the step H₂* + O* → OH* + H* on Ru(0001) with a preadsorbed O coverage of 7.9 nm⁻² (A = 1.02 nm²) was studied in rev-vdW-DF2, where its r‡(H–H), breaking bond equals 0.97 Å, its H–O distance in the transition state, forming bond equals 1.38 Å, its abs(ν_imag) at the TS, rigid slab equals 1190 cm-1, its q_ads(TS), net Bader charge equals -0.70 e and its ZPVE correction to the forward barrier height equals -0.06 eV.